Computed values

Q: What does MACE-MPA-0 (machine-learned potential) give for neutral Ga_i in As2Ga2InP (P3m1, no. 156) (36-site supercell, all Δμ = 0 relative to the elemental phases)?
A: The formation energy is 1.56 eV.

Q: What does HSE06 give for neutral V_F in AtBa2FO (C2/m, no. 12) (30-site supercell, all Δμ = 0 relative to the elemental phases) (remark: doubtful: it includes the strain energy of another functional's geometry)?
A: The formation energy is 6.31 eV.

Q: What does PBEsol give for neutral In_i in Au2BaIn (R-3m, no. 166) (32-site supercell, all Δμ = 0 relative to the elemental phases)?
A: The formation energy is 0.28 eV.

Q: What does HSE06 give for neutral V_Si in Ba3Cl2Si (Immm, no. 71) (30-site supercell, all Δμ = 0 relative to the elemental phases) (remark: doubtful: it includes the strain energy of another functional's geometry)?
A: The formation energy is 1.55 eV.

Q: What does PBEsol give for neutral Hg_Te (next to 1 Cd and 3 Hg) in CdHgSeTe (P3m1, no. 156) (32-site supercell, all Δμ = 0 relative to the elemental phases)?
A: The formation energy is 1.41 eV.

Task: estimate the r²SCAN+SOC result for neutral V_Nb in La2Nb2O5S2 (I4/mmm, no. 139) (33-site supercell, all Δμ = 0 relative to the elemental phases) (remark: doubtful: it includes the strain energy of another functional's geometry).
Answer: formation energy 0.77 eV

Q: What does PET-OMat-S (machine-learned potential) give for neutral Al_i in Al4Co2Rh (R-3m, no. 166) (28-site supercell, all Δμ = 0 relative to the elemental phases)?
A: The formation energy is -0.55 eV.

Q: What does HSE06 give for a neutral In-on-Sc antisite (next to 2 In and 10 Sc) in Sc7In (Fm-3m) (32-atom cell, Sc-rich) (remark: doubtful: it includes the strain energy of another functional's geometry)?
A: The formation energy is 0.26 eV.